## gas-phase dissociative ionization e⁻ + MgCp(SMe) → MgCp + SMe⁺ (rearranged) + 2 e⁻
B2GP-PLYP-D3(BJ)//ωB97X-D3(BJ) results
remark: not checked against measurements
thermochemical threshold at 0 K: 11.14 eV